DFT results

1. amorphous InGaZnO4 of low density (4.75 g/cm³), In atom (with a share of the trapped electrons; neighbours O at 2.10, 2.23, 2.31, 2.43 and 2.45 Å; nearest metal In at 2.81 Å; 2.02 Å from the defect) at an O vacancy (charge 0; the missing O was bonded to 3 In and 1 Ga; nearest metals In at 2.0 Å, Ga at 2.0 Å, In at 2.2 Å, In at 2.5 Å and Zn at 3.5 Å): r2SCAN ΔSCF (remark: not checked against measurements; a learned potential made the glass) In 3d core-level shift (CLS) from the mean In binding energy in the pristine film -0.34 eV